{"formula": "gas-phase dissociation GaCl2(OtBu) → GaCl2 + OtBu", "xc": "r2SCAN-D4//ωB97X-D3(BJ)", "remark": "not checked against measurements", "bond cleavage energy at 0 K [eV]": 3.53}
{"formula": "gas-phase dissociation Fe(C2Me2)(CO)3 → Fe(C2Me2)(CO)2 + CO", "case": "C2Me2: 2-butyne", "xc": "ωB97M-V//ωB97X-D3(BJ)", "remark": "not checked against measurements; the double hybrid and the other functionals disagree", "bond cleavage energy at 0 K [eV]": 1.06}